Computed values

AlGa3Se6 in Cm | PBEsol+D3(BJ) (remark: doubtful: it includes the strain energy of another functional's geometry) | energy of mixing from Ga2Se3 and Al2Se3 in the I41md structure 3.104 meV/atom